formula, space group, system, method, remark, substitutional energy [eV]
TaNb3Mo4, Pmmm, "W substituting for Mo (next to 4 Nb and 4 Ta), 1 in 16", r2SCAN meta-GGA, -, 0.19
cubic potassium hexachloromanganate(IV), "Fm-3m, #225", "sulfur at the chlorine position (S(Cl)), 1 of 24 replaced", r2SCAN meta-GGA, -, 2.69
anticotunnite lithia, -, "gold at the lithium position (Au(Li)) (4-fold site), 1 of 32 replaced", HSE06 hybrid DFT, -, 4.34
Pd2CuSn, P4/mmm, "In substituting for Sn, 1 in 8", SOGGA, doubtful: it includes the strain energy of another functional's geometry, -0.02
monoclinic Au7Ag5, "C2/m, #12", "zinc at the silver position (Zn(Ag)) (next to 5 Ag and 7 Au), 1 of 15 replaced", r2SCAN meta-GGA, -, -0.12
CsCl-type VRu, -, "scandium at the vanadium position (Sc(V)), 1 of 16 replaced", HSE06 hybrid DFT, doubtful: it includes the strain energy of another functional's geometry, -1.20
L11 PtCu, R-3m, "Sn substituting for Pt, 1 in 16", DFT (PBEsol), -, 0.10
PdAgZn2, Fm-3m, "Pt substituting for Pd, 1 in 8", HSE06 hybrid DFT, -, -0.07
perovskite zinc metagermanate, "Pnma, #62", "gallium at the zinc position (Ga(Zn)), 1 of 8 replaced", DFT (PBEsol), doubtful, 0.60
orthorhombic Zn2HfO4, "Pbam, #55", "tantalum at the hafnium position (Ta(Hf)), 1 of 4 replaced", r2SCAN meta-GGA, doubtful: two programs disagree under PBEsol, 3.28
monoclinic InGaNAs, "Cm, #8", "carbon at the nitrogen position (C(N)) (next to 1 Ga and 3 In), 1 of 8 replaced", DFT (PBEsol), -, 1.85
Heusler ScPd2Sn, "Fm-3m, #225", "titanium at the scandium position (Ti(Sc)), 1 of 8 replaced", r2SCAN meta-GGA, -, 1.03
trigonal MgZn5S4Se2, "P3m1, #156", "antimony at the selenium position (Sb(Se)) (next to 3 Mg and 1 Zn), 1 of 6 replaced", SevenNet-0+D3(BJ) (machine-learned potential), -, 2.64
hexagonal HfV6Ge6, "P6/mmm, #191", "molybdenum at the vanadium position (Mo(V)), 1 of 18 replaced", r2SCAN+D3(BJ)+SOC, doubtful: it includes the strain energy of another functional's geometry, 0.59
GeO2, Ama2, "P substituting for O (site 2 of 3), 1 in 24", HSE06 hybrid DFT, -, 4.18
tetragonal TiWRu3Co3, "P-4m2, #115", "magnesium at the titanium position (Mg(Ti)), 1 of 4 replaced", DFT (PBEsol), -, 2.20